First-principles data

ZrMoO5 (space group I4mm) was studied in SevenNet-l3i5 (machine-learned potential), where its lowest zone-center optical phonon frequency (negative if imaginary) equals -161.8 1/cm.
CsGeI3 (space group R3m, #160) ((11-20) biaxial strain, ε = -1%) was studied in PBEsol, where its lowest zone-center optical phonon frequency (negative if imaginary) equals 25.68 1/cm.
Within PET-MAD-S 1.6 (machine-learned potential), CdZn3S3Se (space group Cm) is found to have a lowest zone-center optical phonon frequency (negative if imaginary) of 51.59 1/cm.
Within SevenNet-l3i5 (machine-learned potential), Ba2AlTaO6 (space group P4/mmm) is found to have a lowest zone-center optical phonon frequency (negative if imaginary) of 91.77 1/cm.
Measurements on unstrained CdCl2 (R-3m) find a refractive index of 1.85 (at 589 nm, middle principal value). Within PBE+D3(BJ), CdCl2 (space group R-3m, #166) ((0001) biaxial strain, ε = +4.5%) is found to have a lowest zone-center optical phonon frequency (negative if imaginary) of 126.4 1/cm, a mean clamped-ion dielectric constant of 3.475, a directionally averaged long-wavelength refractive index of 1.864 and a Δn (ne − no) of -0.191.
CuNaSe (space group P4/nmm, #129) (uniaxial strain ε = +1.2% along [110]) was studied in RPBE, where its lowest zone-center optical phonon frequency (negative if imaginary) equals 62.21 1/cm.
CuAuCs2O4 (space group Amm2, #38) was studied in SevenNet-0 (machine-learned potential), where its lowest zone-center optical phonon frequency (negative if imaginary) equals 40.98 1/cm.
MoZrN2 (space group P-6m2, #187) was studied in PET-OMat-S (machine-learned potential), where its lowest zone-center optical phonon frequency (negative if imaginary) equals 147.4 1/cm.